Compound & Case & Method & Result \\
\hline
SiH(NH2)2-H in aqueous solution & reactant, before attack at the bond written as a dash & B3LYP-D4/C-PCM & length of the Si–H bond to the leaving group 1.483 Å \\
first transition state in the aqueous cleavage of the Si-H bond of Si(OSiH3)(SiH3)2-H (a cluster model of silicon's native oxide) by OH⁻ with N(CH3)4⁺ & 3 further explicit waters, etchant at 1 mol/L, its parts already together, associative path; at this point: Si-O forms and H transfer & B3LYP-D4/C-PCM & length of the Si–H bond to the leaving group 1.477 Å; imaginary frequency magnitude 458 cm^-1; Si···O distance for the bond being formed 2.545 Å; ∠(incoming group···central atom–leaving group) 73 ° \\
intermediate in the aqueous cleavage of the Si-H bond of SiH(SiH3)(OH)-H (a cluster model of silicon) by HF & 3 further explicit waters, etchant at 1 mol/L, associative path; at this point: adduct & B3LYP-D4/C-PCM & length of the Si–H bond to the leaving group 1.491 Å; length of the new Si-F bond 1.784 Å; angle of the new bond relative to the bond to the leaving group 90 ° \\
reactant complex of the gas-phase abstraction SiH(N(CH3)2)3 + Br → Si(N(CH3)2)3 + HBr & doublet state & ωB97X-D3(BJ) & length of the Si–H bond that is cleaved in the reaction 1.48 Å; Mayer bond order for the silicon–hydrogen bond that undergoes cleavage in the reaction 1.00; Br-H bond distance (bond that forms during the reaction) 3.13 Å; MBO(Br–H) for the bond formed during the reaction 0.00 \\
the gas-phase protolysis SiHCl2NH2 + NH3 → SiCl2(NH2)2 + H2 & - & ωB97X-D3(BJ) & length of the reacting Si–H bond in the first reactant 1.47 Å; Si-H Mayer BO (reacting bond, reactant 1) 0.96; atomic charge of Si in the first reactant from Hirshfeld population analysis 0.39 e; R_H–N (reacting bond in reactant 2) 1.01 Å; H-N Mayer BO (reacting bond, reactant 2) 1.00 \\
vapor-phase ligand metathesis of SiH2I2 with SiF4 giving SiHFI2 and SiHF3 & - & ωB97X-D3(BJ) & length of the reacting Si–H bond in the first reactant 1.48 Å; Si-H Mayer BO (reacting bond, reactant 1) 0.94; atomic charge of Si in the first reactant from Hirshfeld population analysis 0.24 e; R_Si–F (reacting bond in reactant 2) 1.57 Å; Si-F Mayer BO (reacting bond, reactant 2) 1.20; Hirshfeld charge of the silicon atom in the second reactant 0.69 e \\
reactant complex of the gas-phase oxidative addition Rh(C2H4)Cp + SiHCl3 → RhH(SiCl3)(C2H4)Cp & calculated as a singlet & ωB97X-D3(BJ) & length of the Si–H bond that is cleaved in the reaction 1.46 Å; Mayer bond order for the silicon–hydrogen bond that undergoes cleavage in the reaction 0.94; Rh-Si bond distance (bond that forms during the reaction) 3.10 Å; MBO(Rh–Si) for the bond formed during the reaction 0.12; Rh-H bond distance (bond that forms during the reaction) 3.13 Å; MBO(Rh–H) for the bond formed during the reaction 0.00 \\